With PBEsol, we obtain for orthorhombic distrontium silicate (Sr2SiO4) (Fddd, #70) a bulk modulus of 91 GPa.
With PET-MAD-S 1.6 (machine-learned potential), we obtain for tetragonal Cd5S3Te2 (I-4m2, #119) a bulk modulus of 50 GPa.